First-principles data

Calculations on the gas-phase dissociative electron attachment e⁻ + TeH(OMe) → TeH + OCH3⁻ with ωB97M-V//ωB97X-D3(BJ) (remark: not checked against measurements) yield a thermochemical threshold energy at 0 K of 0.46 eV.
With HISS, we obtain for near-interface oxygen vacancy in a-HfO2/a-InGaZnO4 (2.6 Å into the amorphous InGaZnO4 from interface 2, total charge +2, reaction: H in the O vacancy + H on a nearby anion → the vacancy + H2) (remark: one path at one site in one model; the end was held apart, and is no minimum; the H2 is bound to the site; a doubtful saddle; no saddle lies above both ends; not checked against measurements) a reverse barrier of 0.00 eV.